According to ωB97M-V//ωB97X-D3(BJ), e + InHCl2 → H + InCl2+ + 2e (dissociative ionization, gas phase) (remark: not checked against measurements) has an Eth (thermochemical, 0 K) of 10.98 eV.
According to CCSD(T)//ωB97X-D3(BJ), dissociative electron ionisation of isolated Te(OH) (products: Te, OH⁺, 2 e⁻) (remark: not checked against measurements) has an Eth (thermochemical, 0 K) of 15.52 eV.
At the PBE0-D3(BJ)//ωB97X-D3(BJ) level, the gas-phase dissociative ionization e⁻ + InPhCl2 → InPhCl + Cl⁺ + 2 e⁻ (remark: not checked against measurements) shows an Eth (thermochemical, 0 K) of 16.87 eV.
At the r2SCAN-D4//ωB97X-D3(BJ) level, the gas-phase ion-pair formation e⁻ + SiBr(OMe)3 → Si(OMe)3⁺ + Br⁻ + e⁻ (remark: not checked against measurements) shows an Eth (thermochemical, 0 K) of 7.21 eV.
At the ωB97M-V//ωB97X-D3(BJ) level, dissociative electron capture by gaseous FeOBr2 to give FeBr2 + O⁻ (remark: not checked against measurements; unsure, as CCSD(T) disagrees) shows an Eth (thermochemical, 0 K) of 0.40 eV.
At the PBE0-D3(BJ)//ωB97X-D3(BJ) level, the gas-phase ion-pair formation e⁻ + BMe(OMe)2 → BMe(OMe)⁺ + OCH3⁻ + e⁻ (remark: not checked against measurements) shows an Eth (thermochemical, 0 K) of 9.90 eV.
According to r2SCAN-D4//ωB97X-D3(BJ), the gas-phase dissociative ionization e⁻ + GeMeI3 → GeMeI2 + I⁺ + 2 e⁻ (remark: not checked against measurements) has an Eth (thermochemical, 0 K) of 12.90 eV.
At the PBE0-D3(BJ)//ωB97X-D3(BJ) level, the gas-phase dissociative ionization e⁻ + CrOF4 → CrOF3 + F⁺ + 2 e⁻ (remark: not checked against measurements; the double hybrid and the other functionals disagree) shows an Eth (thermochemical, 0 K) of 18.93 eV.
At the B2GP-PLYP-D3(BJ)//ωB97X-D3(BJ) level, the gas-phase ion-pair formation e⁻ + GeH3(NCO) → GeH2(NCO)⁺ + H⁻ + e⁻ (remark: not checked against measurements) shows an Eth (thermochemical, 0 K) of 10.70 eV.
According to r2SCAN-D4//ωB97X-D3(BJ), the gas-phase ion-pair formation e⁻ + n-C5H12 → nBu⁺ (rearranged) + CH3⁻ + e⁻ (parent molecule: pentane) (remark: not checked against measurements) has an Eth (thermochemical, 0 K) of 10.62 eV.
According to B2GP-PLYP-D3(BJ)//ωB97X-D3(BJ), the gas-phase ion-pair formation e⁻ + GaMe2(StBu) → GaMe(StBu)⁺ + CH3⁻ + e⁻ (remark: not checked against measurements) has an Eth (thermochemical, 0 K) of 9.18 eV.
At the ωB97M-V//ωB97X-D3(BJ) level, the gas-phase dissociative electron attachment e⁻ + GeMe3(O2CH) → GeMe3 + O2CH⁻ (remark: not checked against measurements) shows an Eth (thermochemical, 0 K) of 1.12 eV.
At the ωB97M-V//ωB97X-D3(BJ) level, e + OsOF2 → F + OsOF+ + 2e (dissociative ionization, gas phase) (remark: not checked against measurements; a ground state's spin is unsure; spin-contaminated) shows an Eth (thermochemical, 0 K) of 14.33 eV.
At the B2GP-PLYP-D3(BJ)//ωB97X-D3(BJ) level, the gas-phase dissociative electron attachment e⁻ + nacnac → CH3NC(CH3)CHC(CH3)N + CH3⁻ (parent molecule: the neutral radical of the N,N'-dimethyl-2,4-pentanediiminato ligand) (remark: not checked against measurements; spin-contaminated) shows an Eth (thermochemical, 0 K) of 2.99 eV.
According to r2SCAN-D4//ωB97X-D3(BJ), the gas-phase ion-pair formation e⁻ + AlMe(OH)2 → Al(OH)2⁺ + CH3⁻ + e⁻ (remark: not checked against measurements; a structure keeps a stray imaginary mode) has an Eth (thermochemical, 0 K) of 10.84 eV.
According to r2SCAN-D4//ωB97X-D3(BJ), the gas-phase dissociative electron attachment e⁻ + MoCpCl(CO)2 → MoCpCl(CO)⁻ + CO (remark: not checked against measurements; a ground state's spin is unsure) has an Eth (thermochemical, 0 K) of 0.23 eV.
At the B2GP-PLYP-D3(BJ)//ωB97X-D3(BJ) level, the TeI + H⁺ + 2e⁻ channel in the electron ionization of gas-phase TeHI (remark: not checked against measurements) shows an Eth (thermochemical, 0 K) of 15.99 eV.
According to CCSD(T)//ωB97X-D3(BJ), the gas-phase dissociative ionization e⁻ + PhEt → C8H9⁺ (SMILES C[CH]c1ccccc1) + H + 2 e⁻ (parent molecule: ethylbenzene) has an Eth (thermochemical, 0 K) of 10.55 eV.
At the B2GP-PLYP-D3(BJ)//ωB97X-D3(BJ) level, the gas-phase dissociative electron attachment e⁻ + SiF4(NH3) → SiF4⁻ + NH3 (remark: not checked against measurements) shows an Eth (thermochemical, 0 K) of 0.69 eV.
According to PBE0-D3(BJ)//ωB97X-D3(BJ), the formation of F⁻ and neutral AlF2(py) by DEA to AlF3(py) in the gas phase (py: pyridine) (remark: not checked against measurements) has an Eth (thermochemical, 0 K) of 3.65 eV.
According to r2SCAN-D4//ωB97X-D3(BJ), the gas-phase ion-pair formation e⁻ + GeEtCl → GeEt⁺ + Cl⁻ + e⁻ (remark: not checked against measurements) has an Eth (thermochemical, 0 K) of 7.52 eV.
According to r2SCAN-D4//ωB97X-D3(BJ), the gas-phase dissociative electron attachment e⁻ + Rh(C2H4)2 → Rh(C2H4)⁻ + C2H4 (remark: not checked against measurements) has an Eth (thermochemical, 0 K) of 0.99 eV.
According to r2SCAN-D4//ωB97X-D3(BJ), dissociative electron capture by gaseous FeH2(CO)4 to give FeH(CO)4 + H⁻ (remark: not checked against measurements) has an Eth (thermochemical, 0 K) of 2.08 eV.
At the B2GP-PLYP-D3(BJ)//ωB97X-D3(BJ) level, the dipolar dissociation (DD) channel e⁻ + TiCl2Br2 → Br⁻ + [TiCl2Br]⁺ + e⁻ (gas phase) (remark: not checked against measurements) shows an Eth (thermochemical, 0 K) of 8.82 eV.
At the ωB97M-V//ωB97X-D3(BJ) level, the gas-phase dissociative ionization e⁻ + Rh(allyl)3 → Rh(allyl)2 + allyl⁺ + 2 e⁻ (remark: not checked against measurements) shows an Eth (thermochemical, 0 K) of 10.04 eV.
At the B2GP-PLYP-D3(BJ)//ωB97X-D3(BJ) level, the dipolar dissociation (DD) channel e⁻ + CHF2Br → Br⁻ + [CHF2]⁺ + e⁻ (gas phase) (remark: not checked against measurements) shows an Eth (thermochemical, 0 K) of 8.31 eV.
According to B2GP-PLYP-D3(BJ)//ωB97X-D3(BJ), dissociative electron capture by gaseous MgClI to give MgI + Cl⁻ (remark: not checked against measurements) has an Eth (thermochemical, 0 K) of 1.10 eV.
According to PBE0-D3(BJ)//ωB97X-D3(BJ), the gas-phase dissociative ionization e⁻ + InH(OtBu) → InH + OtBu⁺ (rearranged) + 2 e⁻ (remark: not checked against measurements) has an Eth (thermochemical, 0 K) of 7.78 eV.
At the ωB97M-V//ωB97X-D3(BJ) level, the gas-phase dissociative electron attachment e⁻ + AsHBr → AsH + Br⁻ (remark: not checked against measurements) shows an Eth (thermochemical, 0 K) of -0.68 eV.
According to CCSD(T)//ωB97X-D3(BJ), the gas-phase dissociative ionization e⁻ + SnMe2(NH2) → SnMe(NH2)⁺ + CH3 + 2 e⁻ (remark: not checked against measurements) has an Eth (thermochemical, 0 K) of 9.27 eV.
At the PBE0-D3(BJ)//ωB97X-D3(BJ) level, the gas-phase DEA reaction e⁻ + PdS → Pd⁻ + S (remark: not checked against measurements) shows an Eth (thermochemical, 0 K) of 2.18 eV.
According to PBE0-D3(BJ)//ωB97X-D3(BJ), the gas-phase ion-pair formation e⁻ + FeCpH(CO)2 → FeCpH(CO)⁻ + CO⁺ + e⁻ (remark: not checked against measurements) has an Eth (thermochemical, 0 K) of 14.69 eV.